Compound	Case	Functional	IAO net charge q(Nb) [e]	Intrinsic atomic orbital (IAO) partial charge of the F ligand [e]	⟨q_IAO⟩ of the OH ligands [e]	IAO atomic charge of the oxido ligand [e]	IAO charge per coordinated H2O (avg.) [e]	Partial charge on the most positive H atom from intrinsic atomic orbital analysis [e]
[NbOF(OH)2(H2O)2] in aqueous solution	singlet with a distorted octahedral ligand arrangement	ωB97M-V/SMD//B3LYP-D4 with no outer waters	1.86	-0.59	-0.43	-0.69	0.14	0.439